Computed values

crystal, space group, case, theory, result
monoclinic RuCoNi, "C2/m, monoclinic", uniaxially strained by +3% along [010], r2SCAN meta-GGA, density of states N(E) averaged over approximately EF ± 0.2 eV 1.096 states/eV per atom; degree of spin polarisation around EF -35.41 %; largest single-site spin moment (m_max) 1.988 μ_B
tetragonal In2AsSb, "P-4m2, tetragonal", -, DFT (PBEsol), density of states N(E) averaged over approximately EF ± 0.2 eV 0.407 states/eV per atom; avg. Fermi velocity vF 9.610 10⁵ m/s
cubic ReNb, "Pm-3m, cubic", under an applied pressure of 4 GPa, WC, density of states N(E) averaged over approximately EF ± 0.2 eV 0.291 states/eV per atom; avg. Fermi velocity vF 7.993 10⁵ m/s
Mn5FeSn2, Amm2, "+2% uniaxial strain along [010], other dimensions held", DFT (PBEsol), density of states N(E) averaged over approximately EF ± 0.2 eV 0.822 states/eV per atom; degree of spin polarisation around EF 18.45 %; largest single-site spin moment (m_max) 1.671 μ_B; strain-induced change in total energy 4.357 meV atom⁻¹; uniaxial stress (tension positive) 5.025 GPa